DFT results

According to DD-PBE0 on r2SCAN+rVV10 geometries, a superlattice of alternating (001) layers of anatase TiO2 and GeO2 (3 + 1 cation planes per period, cell relaxed to zero stress, P-4m2) (remark: not checked against measurements) has a calculated band-gap energy of 3.5 eV.